Si5CGe4 in R3m, No. 160 by DFT (PBEsol) (remark: without LO-TO splitting) -> top zone-centre optical mode 625 cm^-1
CoNiB in Ima2, No. 46 by MACE-MPA-0 (machine-learned potential) (remark: without LO-TO splitting) -> top zone-centre optical mode 487 cm^-1
ordered NiGe0.5Si0.5 in Pmn2_1, No. 31 by SevenNet-0 (machine-learned potential) (remark: without LO-TO splitting) -> top zone-centre optical mode 340 cm^-1
LuReNiAl in F-43m, No. 216 by PET-OMat-S (machine-learned potential) (remark: without LO-TO splitting) -> top zone-centre optical mode 254 cm^-1